Simulation summary

Calculations on CeCrO6Sr2 (P2_1/c) with r2SCAN+SOC yield an orbital contribution to the Ce magnetic moment with spins oriented along [1 0 0.93] of -0.011 μ_B and an orbital contribution to the Cr magnetic moment with spins oriented along [1 0 0.93] of -0.048 μ_B. Calculations on ZnP2 (001) (P4_32_12)/SiO2 (01-11) (P3_221) with r2SCAN+rVV10 yield a work of separation of 0.44 J/m² and a dipole-induced potential shift at the interface of -0.58 eV. Calculations on the 197Au Mössbauer spectrum of Ba12RhAu6 (R-3) with DFT (r2SCAN) yield a quadrupolar splitting for Au of 1.63 mm/s, an electric field gradient (EFG) Vzz at gold nuclei of 13.7 ×10²¹ V/m² and an Au quadrupolar asymmetry parameter ηQ of 0.89. With DFT (r2SCAN), we obtain for Sc5In4 (P63/mcm) a spin-wave stiffness of 257 meV Å² and a micromagnetic exchange constant of 0.48 pJ/m.